Compound  System  Functional  Result
monoclinic zirconia  oxygen vacancy paired with a chlorine-for-oxygen substitution (VO–ClO)  HSE06  binding energy (isolated defects minus complex) for (Cl_O–V_O)^{+3} formed from Cl_O^{+1} + V_O^{+2} 0.49 eV; binding energy (isolated defects minus complex) for (Cl_O–V_O)^{+2} formed from Cl_O^{+1} + V_O^{+1} 0.28 eV; binding energy (isolated defects minus complex) for (Cl_O–V_O)^{+1} formed from Cl_O^{+1} + V_O^{0} 0.21 eV; binding energy (isolated defects minus complex) for (Cl_O–V_O)^{0} formed from Cl_O^{0} + V_O^{0} 0.36 eV; binding energy (isolated defects minus complex) for (Cl_O–V_O)^{-1} formed from Cl_O^{0} + V_O^{-1} 0.33 eV; binding energy (isolated defects minus complex) for (Cl_O–V_O)^{-2} formed from Cl_O^{-1} + V_O^{-1} 0.29 eV
alpha-PbO2-type germanium dioxide(001)  top layer O, then Ge  r²SCAN  position of filled surface states above the valence band edge 0.22 eV; mean of the two principal surface stresses (tension positive) -3.5 N/m